Simulation summary

monoclinic CsRbAg2HfSe4 (space group No. 3), scandium on the hafnium site, 1 out of 4 by PBEsol → ΔE_sub 0.50 eV
rhombohedral SrMo15 (space group No. 166), dopants far apart by PBEsol → DOS within ~0.4 eV of EF 0.655 states/eV per atom